{"compound": "Br6KNaPbSn", "space_group": "R3, #146", "method": "B3PW91", "calculated band gap [eV]": 3.40}
{"compound": "BaAg2TiF8", "space_group": "P2/m", "system": "at 8 GPa", "method": "HISS", "calculated band gap [eV]": 4.12}
{"compound": "IrTaZr2", "space_group": "P42/mmc, #131", "method": "HSE06", "calculated band gap [eV]": 0.00}
{"compound": "BKNa2P2", "space_group": "I4/mmm, #139", "method": "HSE06", "calculated band gap [eV]": 2.45}
{"compound": "CuK5Sb2", "space_group": "R-3m, #166", "method": "CAM-B3LYP", "calculated band gap [eV]": 3.80}
{"compound": "NbPd2Zn3", "space_group": "P4mm, #99", "method": "r²SCAN", "calculated band gap [eV]": 0.00}
{"compound": "S5TeZr3", "space_group": "P3m1, #156", "system": "+3% uniaxial strain along [11-20]", "method": "MN12-SX", "calculated band gap [eV]": 0.00}
{"compound": "alpha-O3SiSr", "system": "-0.8% biaxial strain in the (100) plane", "method": "HSE06", "calculated band gap [eV]": 6.45}
{"compound": "LiSeTeY", "space_group": "P3m1, #156", "method": "HSE06", "calculated band gap [eV]": 2.52}
{"compound": "AsCaCu", "space_group": "P63/mmc, #194", "method": "LDA", "calculated band gap [eV]": 0.00}
{"compound": "Lu2TiO5", "space_group": "Cmcm", "method": "PBEsol", "calculated band gap [eV]": 2.98}
{"compound": "AgZnAsO4", "space_group": "I-4", "system": "-0.75% biaxial strain in the (001) plane", "method": "HLE16", "calculated band gap [eV]": 3.16}
{"compound": "Ag2GeS2Se", "space_group": "Cmc21, #36", "method": "r2SCAN+D3(BJ)-ATM", "calculated band gap [eV]": 0.83}
{"compound": "CrAuSe4", "space_group": "P2/m", "method": "GAM", "calculated band gap [eV]": 0.00}
{"compound": "AlGa2In2N5", "space_group": "R3m, #160", "method": "HSE12", "calculated band gap [eV]": 1.97}
{"compound": "Cl2INa", "space_group": "C2/c, #15", "system": "-1% biaxial strain in the (001) plane", "method": "HSE06", "calculated band gap [eV]": 2.85}